Computed values

the Al(111)/ML GeS contact was studied in r2SCAN+rVV10 with HSE06 band edges (remark: this method failed a lab check: a barrier's change between two contacts, against spectra), where its barrier height Φ$_{Bn}$ equals 0.89 eV and its barrier height Φ$_{Bp}$ equals 1.51 eV.

Within r2SCAN with HSE06 band edges, the Li/Ga$_2$AsP(110) interface (remark: this method failed a lab check: a barrier's change between two contacts on one III–V crystal; this method failed a lab check: a barrier's change between two nitrides or other such compounds on Si or Ge) is found to have a barrier height Φ$_{Bn}$ of 0.26 eV and a barrier height Φ$_{Bp}$ of 1.55 eV.